compound  symmetry  system  method  remark  result
Ge–Si bond cleavage in Ge(OH)₃-SiH₃ (a cluster model of SiGe) by HF together with H₃O⁺ in aqueous solution  -  3 more waters included explicitly, 1 mol dm⁻³ etchant with its components already associated, proceeds associatively  PBE0-D3(BJ)/SMD//B3LYP-D4  this method missed its lab check  Gibbs energy change ΔG for forming the prereaction complex from the separated reactants at 25 °C 7.5 kJ/mol; free energy of activation from the separated reactants to the first transition state at 25 °C (Ge–F bond formation with 2 hydrogen transfers) 37.1 kJ/mol; ΔG_IM relative to the sum of the isolated reactants (adduct intermediate, T = 25 °C) 15.1 kJ/mol; relative Gibbs energy of TS2 at 25 °C (Ge-Si cleavage and 3 H transfers, separated reactants set to zero) 188.3 kJ/mol; G_rel of the product complex (25 °C, reference: infinitely separated reactants) 12.1 kJ/mol
monoclinic HfO₂  -  complex formed by a missing O atom and Sr substituting for Hf (VO–SrHf), O sublattice position coordinated by 3 Hf atoms, mean separation 2.08 Å, total spin magnetization 1 μB (charge state +1), 0 μB (charge state 0)  DFT-r2SCAN  one charge is never the lowest (negative U); one charge would lose its carrier to a band; the host also self-traps holes; from an extrapolated curve; such barriers missed their lab check, and real ones can be far lower  classical thermal barrier for hole capture from the 1D configuration-coordinate model, starting charge state 0 0.23 eV; non-radiative hole-capture barrier by Marcus theory, starting from charge state 0 0.27 eV
Ni(111) with a single adatom  -  reaction Ni* + 2 CH3COOH(g) → Ni(CH3COO)2(g) + H2(g) at the added Ni atom (originally bonded to 3 Ni), cell area 1.30 nm²  RPBE//r²SCAN+rVV10  not checked against measurements; a structure isn't fully relaxed; another spin state is close in energy  overall energy of reaction per atom etched 0.30 eV
SiHBr₃* → SiBr₃* + H* on the Si-terminated Mo₅Si₃(110) surface  -  -  RPBE//rev-vdW-DF2  the saddle is mainly another motion than the bond's breaking  transition-state energy referenced to the vapour-phase reactant 0.52 eV
3.0×10²¹ cm⁻³ Mg-doped SiC (polytype 4H, P63mc, C-site dopant fraction 6.25%)  -  periodic array of neutral dopants, site beside 4 Si (quasi-cubic), at the undoped r2SCAN lattice, site symmetry 1, no spin-orbit coupling  HSE06 on r²SCAN geometries  not checked against measurements; the structure may be peculiar to so small a cell; another form is close in energy, and other methods may prefer it  theoretical energy gap between the highest occupied and lowest unoccupied bands of the doped cell on the k-point mesh 0.497 eV
oxygen vacancy (V_O) in the vicinity of the Al₂O₃/Si(001) interface  -  2.3 Å inside the a-Al₂O₃ layer, measured from interface 2 at the lower Si (001) face, site with 3 Al neighbours  DFT-HSE06  one site in one model; includes a wider rearrangement of the stack; not converged with the cell's size; a lower structure may be missing; this method missed its lab check; includes rebonding  ΔQ (+2/+1) 12.7 amu^½ Å
monoclinic ZrO2  P21/c  Ir on Zr's site, net spin 4 μB at charge +3 and 3 μB at charge +2  DFT-r2SCAN  the spin is unsure; one charge would lose its carrier to a band; such energies were too low in their lab check  vertical optical emission energy, conduction band to defect, charge +3 before capture 3.52 eV
Hf₀.₅Zr₀.₅O₂, tetragonal, S.G. P42/nmc, cation sites 6.25% Y and 6.25% P  -  no applied stress, one SQS realization with cell contents Hf₁₄Zr₁₄Y₂P₂O₆₄  HSE06 on r²SCAN+rVV10 geometries  not checked against measurements; the tetragonal cell is distorted, and is tetragonal only on average  theoretical band gap (counting any defect levels) 5.79 eV
Ni2Si  Pnma  Zn on Si's site, rich limits set by the pure elements or spontaneous vacancies, ignoring other compounds  optB86b-vdW on r²SCAN geometries  not checked against measurements  defect formation energy of dissolved Zn, Ni-rich chemical potentials, bulk Zn reference -0.85 eV; defect formation energy of dissolved Zn, Si-rich chemical potentials, bulk Zn reference 0.76 eV
pristine TiC(100) surface  -  etch step CH3F(g) → CH3 (on 1 Ti) + F (on 1 Ti) (CH3F breaking its C-F bond), cell area 1.21 nm²  r²SCAN+rVV10  not checked against measurements  ΔE_ads before reaction (negative if bound) -0.47 eV; reaction energy from the separated reactants to the product 0.34 eV; energy of the lowest-lying product found for the same dissociation relative to the separated reactants (connectivity may differ from that written) -1.77 eV
monoclinic HfO₂(010) slab contacted on both sides by TiN(001), with a surplus of 7.5 O atoms nm⁻²  -  N vacancy (4.4 Å into the electrode from the electrode's outer plane; nearest its centre are Ti at 2.2 Å, Ti at 2.2 Å and Ti at 2.3 Å) in a stack  PBEsol on r²SCAN geometries  atoms' shifts narrowly missed their lab check; one small model of the interface  defect-induced N 1s core-level binding energy shift (initial-state approximation, mean of 4 atoms at 2.9 Å from the defect centre, higher-valued of 2 groups there) 0.07 eV; mean initial-state N 1s core-level shift (CLS) in binding energy due to the defect for 5 atoms at 3.0 Å from its centre 0.07 eV
amorphous In-Zn oxide (In:Zn = 1:5)  -  O atom (bonded to 4 Zn; 3.09 Å from the defect) at an O vacancy with one H 2.2 Å away (charge -1; as H on metal; the missing O was bonded to 4 Zn; the metals nearest to the vacant site are Zn at 1.6 Å, Zn at 1.6 Å, Zn at 1.9 Å, Zn at 2.3 Å and Zn at 3.4 Å)  DFT-r2SCAN  such values missed their lab check; a learned potential made the glass; it may ionize in a larger cell; metals trap two of the electrons, and in HSE06 such forms are almost never as stable as charge +1  NQCC C_Q for ¹⁷O 1.79 MHz; EFG asymmetry parameter η 0.67
CoCl2(10-14) with one added CoCl2 unit  -  reaction Co(acac)* + Cl* + Hacac(g) → Co(acac)2* + HCl(g) at the added Co atom (originally bonded to 4 Cl), 1.49 nm² cell  r²SCAN+rVV10  not checked against measurements  reaction energy of the ligand's uptake 0.10 eV
amorphous In-Ga oxide (In:Ga = 2:1)  -  O atom (bonded to 3 Ga; 2.38 Å from the defect) at interstitial H (charge -1; as H on metal; nearest metals Ga at 1.8 Å, In at 1.9 Å, Ga at 2.5 Å, Ga at 2.9 Å and Ga at 3.1 Å)  DFT-r2SCAN  such values missed their lab check; a learned potential made the glass; usually not the lowest form at this charge  NQCC C_Q for ¹⁷O 7.04 MHz; EFG asymmetry parameter η 0.21
ordered Hf₀.₅Zr₀.₅O₂  Pc  complex formed by La substituting for Hf and Al substituting for Zr (LaHf–AlZr), polar orthorhombic phase, Hf and Zr in alternate (001) planes, charge -1, spin 1/2, about C1 symmetry, nucleus: O with 2 Hf at 2.04 to 2.14 Å and 1 Zr at 2.16 Å, 4.6 Å from the atom with the most spin  PBEsol on HSE06 geometries  this charge is never the stable one  ¹⁷O hyperfine coupling (A_xx + A_yy + A_zz)/3 -3.53 MHz; axial component of the ¹⁷O hyperfine tensor, (A∥ − A_iso)/2 -7.32 MHz; e²qQ/h for ¹⁷O 1.01 MHz; local spin population from Voronoi analysis 0.046 electrons
otherwise hydrogen-terminated diamond(111)  -  reaction B(CH3)3(g) → B(CH3)2* + CH3* (dissociative adsorption) at two neighbouring top atoms (bare C and bare C), surface supercell of 0.88 nm²  rev-vdW-DF2//r²SCAN+rVV10  r2SCAN+rVV10 missed its lab check on barriers; a spin crossing wasn't calculated  E_a (relative to the adsorbed state) 0.41 eV; energy barrier of the reverse step 2.13 eV; energetic span of the reaction path (largest rise from any state to a later one) 0.41 eV
amorphous In-Ga-Zn oxide (In:Ga:Zn = 3:1:2)  -  In atom (with a share of the trapped electrons; neighbours O at 2.13, 2.21, 2.28 and 2.43 Å; H at 2.22 Å; nearest metal In at 2.73 Å; 1.96 Å from the defect) at an O vacancy holding one H (charge -1; as H on metal; the missing O was bonded to 3 In and 1 Ga; nearest metals In at 2.0 Å, Ga at 2.1 Å, In at 2.2 Å, In at 2.2 Å and Zn at 3.3 Å)  DFT-r2SCAN  a learned potential made the glass; it may ionize in a larger cell; metals trap two of the electrons, and in HSE06 such forms are almost never as stable as charge +1  Δn_s in the atomic sphere relative to the same atom without the defect 0.12
amorphous Ga-Zn oxide (Ga:Zn = 2:1)  -  Zn atom (bonded to 4 O; 1.76 Å from the defect) at an O vacancy (charge +2; the missing O was bonded to 2 Ga and 1 Zn; nearest metals Zn at 1.8 Å, Ga at 2.1 Å, Ga at 2.6 Å, Zn at 3.0 Å and Ga at 3.3 Å)  DFT-r2SCAN  such values missed their lab check; a learned potential made the glass; the sign means little, as η is near 1  ⁶⁷Zn NQCC (C_Q) 11.9 MHz; EFG asymmetry parameter η 0.98
uncovered (111) face of iridium  -  band of the antisymmetric Ru-C stretch of CH bonded to two C and Ru (mixed with the skeletal bend at CH bonded to two C and Ru; the higher in wavenumber of 2 such; 3 modes per cell) at the reacting site after the step Ru(EtCp)2 → C14H17Ru* + H* (Ru(EtCp)2 dissociates at a C-H bond of an ethyl's CH3), simulation cell of 1.0 nm²  rev-vdW-DF2  not checked against measurements; the product may have lower forms  per-cell infrared absorption intensity for light polarized normal to the surface 3.4 km/mol
substitutional chlorine impurity (Cl_O) in amorphous InGaZnO₄ prepared by melt quenching at 3 K/ps  -  site-averaged  HSE06 (relaxed in HSE06) + transition-state theory with r²SCAN prefactors  a learned potential made the glass; not checked against measurements; a lower hop is often missed; one hop doesn't show how mobile it is  log10 Γ for the lowest-barrier hop of Cl to another site, Γ in s⁻¹, q = +1, 100 °C -16.1; log10 Γ for the lowest-barrier hop of Cl to another site, Γ in s⁻¹, q = +1, 250 °C -7.7; log10 Γ for the lowest-barrier hop of Cl to another site, Γ in s⁻¹, q = +1, 400 °C -3.0
Be-doped Si (Fd-3m, 7.7×10²⁰ cm⁻³, 1.56 at.% substitutional Be)  -  periodically repeated neutral dopants, lattice constants fixed at the undoped r2SCAN values, no SOC  TASK on r²SCAN geometries  not checked against measurements  doping shift ΔE_v of the lowest-energy component of the split VB edge -0.759 eV; Bloch spectral weight of the lowest level of the split VBM 8 %; shift of the second-lowest VBM sublevel (doped − undoped) 0.237 eV; spectral weight of the second-lowest sublevel of the split valence band edge 91 %
monoclinic As2Se3  P21/c  Au on As's site, on the 4e site with 3 Se neighbours at a mean 2.43 Å  r²SCAN+rVV10 with HSE06 band edges  a lower state may be missing; such peaks were too low in GaN  luminescence peak if a centre of charge 0 captures an electron radiatively 0.91 eV
O vacancy near the interface of SiO₂ on the polar faces of Al₀.₂₅Ga₀.₇₅N  -  1.4 Å inside the a-SiO₂ layer, measured from interface 2 with the N-face (0001̄) of Al₀.₂₅Ga₀.₇₅N, site bonded to 2 Si atoms  TASK  one site in one model; shallow levels aren't counted  thermodynamically stable charge state for E_F at the Al₀.₂₅Ga₀.₇₅N valence band maximum 2 e; thermodynamically stable charge state at E_F = E_CBM in Al₀.₂₅Ga₀.₇₅N 0.00 e
rutile GeO₂  -  Ru substituting for Ge (RuGe)  DD-RSH-CAM  less sure for a partly filled d or f shell; a charge may not be stable; the host's gap may be too wide  transition level ε(+2/+1) measured from the VBM 0.30 eV; transition level ε(+2/+1) measured down from the CBM 4.89 eV
pristine β-Si₃N₄(0001)  -  C atom (bonded to 3 H and Si; C-Si 1.86 Å) of intact adsorbed SiMe3(NHSiMe3), surface coverage 0.67 nm⁻²  HSE06 ΔSCF on r²SCAN+rVV10 geometries  not checked against measurements; the surface is metastable, as it has a lower form; at best metastable, as a reacted form is lower  core-level C 1s binding-energy shift (relative to C bonded to 3 H and Si in gaseous SiMe3(NHSiMe3)) -0.05 eV
uncovered (100) face of copper  -  surface Cu atom (bonded to H and 8 Cu, and to Si of the adsorbate; 0.1 Å above the adsorbate-free surface's top heavy atom; one of 2 alike) beside the adsorbed product of the step SiH2Cl2 → SiH2Cl* + Cl*, surface coverage 0.99 nm⁻²  r²SCAN ΔSCF on r²SCAN+rVV10 geometries  its lab check passed, but had no case like this; the product may have lower forms  Cu 2p3/2 binding energy (referenced to the Fermi level, calibrated to one measured line) 933.04 eV; ΔE_B(Cu 2p3/2) relative to the substrate line 0.24 eV; initial-state Cu 2p3/2 chemical shift referenced to the substrate signal 0.17 eV; relaxation contribution to the Cu 2p3/2 chemical shift with respect to the substrate peak 0.07 eV
Al(CH3CH(CH2)CH3)2Cp adsorbed on Al/Cu-terminated θ-CuAl2(101)  -  -  detailed balance with unit sticking on r²SCAN+rVV10//rev-vdW-DF2  the same calculation in rev-vdW-DF2 missed its lab check on binding energies  log10 of the desorption rate constant in s⁻¹ at 200 °C 2.3; log10 of the desorption rate constant in s⁻¹ at 300 °C 5.1; log10 of the desorption rate constant in s⁻¹ at 400 °C 7.1
nitrided SiO₂ on the 4H-SiC{0001} faces  -  N atom (bonded to 1 H at 1.02 Å and 3 Si at 1.87 to 1.94 Å; bonded to the added H; 1.0 Å into the 4H-SiC from the interface at the C face (000-1) of 4H-SiC) at interstitial H (charge +1; at the interface at the C face (000-1) of 4H-SiC) in a stack  r²SCAN ΔSCF on HSE06 geometries  atoms' shifts narrowly missed their lab check; one small model of the interface  N 1s core-level shift relative to the same atom in the defect-free structure 2.55 eV
a-InGaZnO (In:Ga:Zn = 2:1:3)  -  O atom (bonded to 3 In and 1 Zn at 1.99 to 2.21 Å) (the higher in coupling of 2 such), no defects, quench #5  HSE06 on r²SCAN geometries  such values missed their lab check; a learned potential made the glass  NQCC C_Q for ¹⁷O 0.78 MHz
Al on Ga's site near the interface of amorphous Al2O3 on amorphous InGaZnO4  -  6.3 Å into the amorphous InGaZnO4 from interface 1, at a site bonded to 4 O  HISS  one site in one model; shallow levels aren't counted  stable defect charge from VBM to CBM of amorphous InGaZnO₄ 0.00 e
gaseous Cr(CO)4(PMe3)  -  name: tetracarbonyl(trimethylphosphine)chromium  ωB97M-V//ωB97X-D3(BJ)  a ground state's spin is unsure  energy of the relaxed cation relative to the cation at the neutral geometry -0.46 eV
cristobalite-like GeSe2  I-42d  interstitial W  DFT-HSE06  a lower state may be missing; a further charge may be stable; this method missed its lab check  highest stable charge state 3 e